| formula | case | method | remark | ground-state intrinsic atomic orbital charge q_IAO of As [e] |
|---|---|---|---|---|
| Al2O3 on the As-terminated (001) face of In0.5Ga0.5As | As atom (bonded to 1 Ga at 2.48 Å, 1 In at 2.69 Å and 1 Al at 2.73 Å; 2.3 Å from the defect's centre; 0.8 Å into the In0.5Ga0.5As from the interface) at an As dangling bond (backed by one Al, one Ga and one In) with added OH (charge -1; spin moment 1 μB; 0.1 Å into the In0.5Ga0.5As from the interface) in a stack | HSE | one small model of the interface; the alloy is an ordered stand-in; the passivant doesn't stay bonded at the defect; the defect has rebonded away from its first site | -0.25 |